DFT results

the reaction SiI2CH3* → CH3* + SiI2* on Si/Ti-terminated Ti5Si3(0001) by rev-vdW-DF2 (remark: the program warned about an electronic state) → TS C···Si distance (bond cleavage) 2.91 Å, absolute value of the transition-state imaginary frequency, frozen slab 155 1/cm, net QTAIM charge on the adsorbate in the transition state -1.25 e, ZPE correction to the forward barrier -0.07 eV
reaction SiH3CH3* → CH3* + SiH3* on Co/Si-terminated CoSi(100) precovered with 3.2 Me-amd per nm², 1.56 nm² cell, Me-amd: N,N'-dimethylacetamidinate by rev-vdW-DF2 (remark: the layer has a lower arrangement that the search missed) → TS C···Si distance (bond cleavage) 2.46 Å, absolute value of the transition-state imaginary frequency, frozen slab 169 1/cm, net QTAIM charge on the adsorbate in the transition state -0.30 e, ZPE correction to the forward barrier -0.08 eV